First-principles data

| formula | case | method | remark | film energy relative to the wurtzite-type film [meV per formula unit] |
|---|---|---|---|---|
| layered hexagonal phase of AlN containing calcium at 16.7% and zirconium at 16.7% of the cation sites, constrained to stay flat | Al₃₂Ca₈Zr₈N₄₈ SQS supercell, one configuration, coherent with wurtzite (0001) at +2% biaxial strain | HSE06 on r²SCAN+rVV10 geometries | not checked against measurements | 197.6 |
| h-BN-like ZnO with 8.33% Ca substitution on the cation sublattice, layers constrained to be planar | Zn₄₄Ca₄O₄₈ SQS supercell, one configuration, coherent with wurtzite (0001) at +3% biaxial strain | GGA-PBEsol | not checked against measurements | 100.5 |
| layered hexagonal (held flat) GaN with Ca on 8.33% of the cation sites and Si on 8.33% of the cation sites | clamped to the wurtzite phase's (0001) plane at +2% biaxial strain, one quasi-random Ga40Ca4Si4N48 cell | GGA-PBEsol | not checked against measurements | 418.0 |
| layered hexagonal Al₀.₇₅Sc₀.₂₅N, held flat, with Hf substituted on 6.25% of cation sites and 2.08% of cation sites left vacant for charge compensation | Al₃₂Sc₁₂Hf₃N₄₈ SQS supercell, one configuration, coherent with wurtzite (0001) at -1% biaxial strain | GGA-PBEsol | not checked against measurements | 211.0 |
| layered hexagonal phase of GaN containing calcium at 8.33% and hafnium at 8.33% of the cation sites, constrained to stay flat | Ga₄₀Ca₄Hf₄N₄₈ SQS supercell, one configuration, coherent with wurtzite (0001) at +2% biaxial strain | r²SCAN | not checked against measurements | 350.0 |
| layered hexagonal (held flat) AlN with Zn on 16.7% of the cation sites and Zr on 16.7% of the cation sites | clamped to the wurtzite phase's (0001) plane at +2% biaxial strain, one quasi-random Al32Zn8Zr8N48 cell | r²SCAN | not checked against measurements | 206.8 |
| layered hexagonal (held flat) AlN with Mg on 8.33% of the cation sites and Ti on 8.33% of the cation sites | clamped to the wurtzite phase's (0001) plane at +1% biaxial strain, one quasi-random Al40Mg4Ti4N48 cell | r²SCAN | not checked against measurements | 256.1 |
| layered hexagonal (held flat) GaN with Ca on 16.7% of the cation sites and Si on 16.7% of the cation sites | clamped to the wurtzite phase's (0001) plane at +2% biaxial strain, one quasi-random Ga32Ca8Si8N48 cell | r²SCAN | not checked against measurements | 430.0 |